Formula; Case; Method; Remark; Result
Ru(0001) with 6.0 Cl per nm² on its terrace; etch step *RuCl2 + *Cl → RuCl3(g) (the Ru is an adatom, and takes Cl from the terrace), 1.01 nm² cell; r2SCAN+rVV10; "not checked against measurements; the product is barely a minimum"; E_rxn to the adsorbed product state 0.09 eV
cyclo[C(CCH)CHCH(O)CHCHCH]_ads → cyclo[C(CC)CHCH(O)CHCHCH]_ads + H_ads at the molybdenum (111) surface; -; RPBE//rev-vdW-DF2; not checked against measurements; reaction energy with each species adsorbed separately -0.60 eV